Calculated properties

formula, symmetry, case, method, mean outward shift of the defect site's first shell of neighbours [Å], largest shift of a host atom [Å]
TiNb3CN3, #221, "neutral point defect Vac_C, periodic cell with 32 atoms", DFT (r2SCAN), -0.078, 0.078